{"compound": "single gas-phase pair of neutral O and Mn atoms", "system": "lowest electronic state found, head-on collision, by centre-of-mass energy", "method": "scalar-relativistic MP2", "remark": "not checked against measurements", "turning-point distance for a collision energy of 1000 eV [Å]": 0.3721, "turning-point distance for a collision energy of 3000 eV [Å]": 0.2309}
{"compound": "single gas-phase pair of neutral P and Ti atoms", "system": "lowest electronic state found, head-on collision, by centre-of-mass energy", "method": "scalar-relativistic ωB97M-V", "remark": "not checked against measurements", "turning-point distance for a collision energy of 1000 eV [Å]": 0.4471, "turning-point distance for a collision energy of 3000 eV [Å]": 0.292}
{"compound": "an isolated pair of neutral Na and Sc atoms", "system": "lowest electronic state found, head-on collision, by centre-of-mass energy", "method": "scalar-relativistic ωB97M-V", "remark": "not checked against measurements", "turning-point distance for a collision energy of 1 eV [Å]": 2.245, "turning-point distance for a collision energy of 3 eV [Å]": 1.848, "turning-point distance for a collision energy of 10 eV [Å]": 1.482, "turning-point distance for a collision energy of 30 eV [Å]": 1.187, "turning-point distance for a collision energy of 100 eV [Å]": 0.861, "turning-point distance for a collision energy of 300 eV [Å]": 0.609}
{"compound": "single gas-phase pair of neutral Be and Lu atoms", "system": "lowest electronic state found, head-on collision, by centre-of-mass energy", "method": "scalar-relativistic ωB97M-V", "remark": "not checked against measurements", "turning-point distance for a collision energy of 1000 eV [Å]": 0.3815, "turning-point distance for a collision energy of 3000 eV [Å]": 0.2442}
{"compound": "an isolated pair of neutral Ne and Cu atoms", "system": "lowest electronic state found, head-on collision, by centre-of-mass energy", "method": "scalar-relativistic MP2", "remark": "not checked against measurements", "turning-point distance for a collision energy of 3000 eV [Å]": 0.2701}
{"compound": "an isolated pair of neutral Y and Pb atoms", "system": "lowest electronic state found, head-on collision, by centre-of-mass energy", "method": "scalar-relativistic MP2", "remark": "not checked against measurements; lacks spin-orbit coupling, which matters here", "turning-point distance for a collision energy of 1 eV [Å]": 2.205, "turning-point distance for a collision energy of 3 eV [Å]": 2.067, "turning-point distance for a collision energy of 10 eV [Å]": 1.840, "turning-point distance for a collision energy of 30 eV [Å]": 1.576, "turning-point distance for a collision energy of 100 eV [Å]": 1.261}
{"compound": "single gas-phase pair of neutral Sb and Lu atoms", "system": "lowest electronic state found, head-on collision, by centre-of-mass energy", "method": "scalar-relativistic PBE0", "remark": "not checked against measurements", "turning-point distance for a collision energy of 1 eV [Å]": 2.085, "turning-point distance for a collision energy of 3 eV [Å]": 1.988, "turning-point distance for a collision energy of 10 eV [Å]": 1.789, "turning-point distance for a collision energy of 30 eV [Å]": 1.538, "turning-point distance for a collision energy of 100 eV [Å]": 1.244, "turning-point distance for a collision energy of 300 eV [Å]": 0.980}
{"compound": "single gas-phase pair of neutral Co and Tl atoms", "system": "lowest electronic state found, head-on collision, by centre-of-mass energy", "method": "scalar-relativistic Hartree-Fock", "remark": "not checked against measurements; lacks spin-orbit coupling, which matters here", "turning-point distance for a collision energy of 1 eV [Å]": 2.348, "turning-point distance for a collision energy of 3 eV [Å]": 2.079, "turning-point distance for a collision energy of 10 eV [Å]": 1.751, "turning-point distance for a collision energy of 30 eV [Å]": 1.460, "turning-point distance for a collision energy of 100 eV [Å]": 1.155}